Simulation summary

* reaction H2* → 2 H* on Al-terminated γ-TiAl(110): optB88-vdW//rev-vdW-DF2 (remark: the same calculation in rev-vdW-DF2 missed its lab check; a lower path, on which other bonds change too, may exist) energy barrier for the surface reaction from the adsorbed initial state 0.94 eV, E$_{a}$,app (from the gas-phase reactant) 0.88 eV
* pristine W(110) compared with an amorphous Si$_{3}$N$_{4}$ surface carrying 4.3 NH$_{2}$ and 4.3 NH groups per nm², initial uptake of tricarbonyl(cycloheptatriene)molybdenum after the inhibitor 3-hexyne (100 Pa; a layer with a one-molecule gap in each cell wherever it stays), 10 Pa precursor partial pressure: transition-state theory on rev-vdW-DF2//r²SCAN+rVV10 (no better than guessing on published processes) (remark: this method missed its lab check on sticking probabilities; first steps on ideal surfaces, not a film's selectivity; one patch of a glass that a learned potential made; the slab has a lower form; this approach missed its lab check on selectivity; uptake on W(110) is rough) log10[uptake rate on W(110) / uptake rate on Si$_{3}$N$_{4}$] at 150 °C 8.9, log10[uptake rate on W(110) / uptake rate on Si$_{3}$N$_{4}$] at 250 °C 6.6, log10[uptake rate on W(110) / uptake rate on Si$_{3}$N$_{4}$] at 350 °C 5.1
* the gas-phase dissociation RuOBr2⁺ → RuOBr + Br⁺: ωB97M-V//ωB97X-D3(BJ) (remark: not checked against measurements; a ground state's spin is unsure) ΔE of dissociation at 0 K 4.96 eV
* the gas-phase dissociation InMe(tBu)⁺ → InMe + tBu⁺: ωB97M-V//ωB97X-D3(BJ) (remark: not checked against measurements) ΔE of dissociation at 0 K 1.60 eV
* pristine tungsten (110) substrate, C atom (bonded to 2 H and C, and to 3 W of the surface) of intact adsorbed (2,4-dimethylpentadienyl)(ethylcyclopentadienyl)ruthenium, adsorbed at an areal density of 0.88/nm²: PBEsol ΔSCF on r²SCAN+rVV10 geometries (remark: its lab check passed, but had no case like this; partly dissociated, with a bond stretched by over 18%) C 1s core-level binding energy (CLBE, Fermi-level reference, aligned to one measured peak) 284.87 eV
* elementary step cyclo[C(CHCH$_{3}$)CHCHCHCH]* + O* -> cyclo[C(CHCH$_{2}$)CHCHCHCH]* + OH* on the Co(0001) surface: harmonic transition-state theory on rev-vdW-DF2 (remark: this method missed its lab check on barriers) log10 of the forward rate constant in s⁻¹ at 200 °C, per site at unit coverages 3.8, log10 of the forward rate constant in s⁻¹ at 300 °C, per site at unit coverages 5.4, log10 of the forward rate constant in s⁻¹ at 400 °C, per site at unit coverages 6.5, log10(k$_{rev}$/s⁻¹) at 300 °C, per site at unit coverages 5.1
* 4H-SiC (P6$_{3}$mc), As-for-Si substitution ($\mathrm{As_{Si}}$), 1×10²⁰ cm⁻³ defects of charge +1 on quasi-cubic Si sites of the 4H lattice, ignoring scattering by free carriers: r²SCAN + T-matrix and Boltzmann transport (remark: this method missed its lab check on dopants that give free carriers; the defect's scattering is probably a little low) average phonon-defect scattering rate at 2 THz due to force-constant changes only 0.0028 ns⁻¹, average phonon-defect scattering rate at 3 THz due to force-constant changes only 0.017 ns⁻¹, average phonon-defect scattering rate at 4 THz due to force-constant changes only 0.061 ns⁻¹, average phonon-defect scattering rate at 6 THz due to force-constant changes only 0.34 ns⁻¹, average phonon-defect scattering rate at 8 THz due to force-constant changes only 1.8 ns⁻¹, average phonon-defect scattering rate at 12 THz due to force-constant changes only 4.4 ns⁻¹
* In-Ga-Zn oxide (amorphous, 2:1:1 metal atomic ratio), Ga atom (neighbours O at 1.84, 1.86 and 1.94 Å; H at 1.58 Å; nearest metal Zn at 2.85 Å; 1.58 Å from the defect) at an O vacancy holding two H (charge 0; as two H on metals; the missing O was bonded to 1 In, 1 Ga and 1 Zn; nearest metals Zn at 1.5 Å, Ga at 2.0 Å, In at 2.2 Å, Ga at 2.8 Å and Zn at 3.7 Å): HSE06 ΔSCF on r²SCAN geometries (remark: not checked against measurements; a learned potential made the glass) ΔBE(Ga 2p) relative to the Ga mean in the defect-free film -0.07 eV
* Ga$_{2}$O$_{3}$ (amorphous), Ga atom (bonded to 4 O; 3.66 Å from the defect) at an O vacancy holding one H (charge +1; as H on metal; the missing O was bonded to 3 Ga; nearest metals Ga at 1.9 Å, Ga at 2.2 Å, Ga at 2.3 Å, Ga at 3.3 Å and Ga at 3.7 Å): HSE06 on r²SCAN geometries (remark: such values missed their lab check; a learned potential made the glass; the sign means little, as η is near 1) gallium-71 quadrupolar coupling C_Q 17.5 MHz
* gas-phase reaction Cu2I2 → 2 CuI: PBE0-D3(BJ) (remark: not checked against measurements) heat of dissociation at 298 K 227.4 kJ mol⁻¹, reaction entropy at 298 K and 1 bar 144 J/(mol K)
* Si(100)-p(2×2) (clean, buckled dimers), C atom (bonded to H and 2 C, and to Si of the surface; one of 2 alike) of intact adsorbed benzotriazole, adsorbed at an areal density of 0.85/nm²: HSE06 ΔSCF on r²SCAN+rVV10 geometries (remark: not checked against measurements) core-level C 1s binding-energy shift (relative to C bonded to H and 2 C in gaseous benzotriazole, 1.38 and 1.41 Å from its heavy neighbours) -0.59 eV
* slab of Pca2_1 ZrO$_{2}$(111) in contact on both sides with the (111) surface of short-circuited copper electrodes, t$_{FE}$ = 6 cation layers, Cu (fcc) strained to the FE, abrupt interfaces, single domain, P referenced to Fm-3m fluorite: LDA on r²SCAN+rVV10 geometries (remark: the same calculation in HSE06 missed its lab check; the electrode is strained by up to 5.3%) electron barrier Φ$_{e}$ at the interface with negative bound polarization charge 1.24 eV, n-type Schottky barrier with polarisation pointing towards the interface 1.08 eV, Φ$_{p}$ (P pointing away from the interface) 2.56 eV, hole injection barrier at the electrode to which the polarization points 2.71 eV
* dissociative electron capture by Mo(CO)₂(PF₃) in the gas phase giving Mo(CO)₂ + PF₃⁻: PBE0-D3(BJ)//ωB97X-D3(BJ) (remark: not checked against measurements; a ground state's spin is unsure) thermochemical reaction threshold ΔE(0 K) 2.70 eV
* zinc-blende SiGe (F-43m), interstitial Si, an ordered alloy, charge 0, atom: Ge with 2 Ge at 2.43 to 2.63 Å and 5 Si at 2.48 to 2.92 Å, part of the defect: HSE06 ΔSCF on r²SCAN geometries (remark: such values missed their lab check; one k-point can split like atoms by about 0.3 eV) E$_{B}$(Ge 2p) − E$_{B}$(Ge 2p, perfect crystal) -0.04 eV
* 3C-SiC (F-43m) with Sb on 3.7% of the C sites (1.8×10²¹ cm⁻³), periodic array of neutral dopants, at the undoped r2SCAN lattice, no spin-orbit coupling: HSE06 on r²SCAN geometries (remark: not checked against measurements) v$_{doped}$/v$_{undoped}$ (band velocity at the Fermi surface, supercell folding corrected) 1.02, Bloch character of the unfolded band at the Fermi energy 82 %, projection of the band onto Sb atoms at the Fermi surface 5.8 %, contribution of the replaced host atom to the band at the Fermi surface before doping 1.2 %
* wurtzite AlN(0001) film sandwiched between Al-terminated NiAl(001) electrodes under short-circuit conditions, 8 cation layers, CsCl-type NiAl pseudomorphic to the film, single ferroelectric domain, abrupt junctions: PBEsol on r²SCAN+rVV10 geometries (remark: not checked against measurements; the electrode is strained by up to 6.0%) out-of-plane electric field in the film (negative when opposite to the polarization) 4.9 MV/cm